compound & symmetry & method & remark & enthalpy of mixing ΔH$_{mix}$ from the Imm2 end members Ga$_3$As$_2$Sb and Ga$_3$P$_2$Sb [meV per atom] \\
\hline
AsGa$_6$P$_3$Sb$_2$ & P1 & r²SCAN+D3(BJ) & doubtful: it includes the strain energy of another functional's geometry & 1.336 \\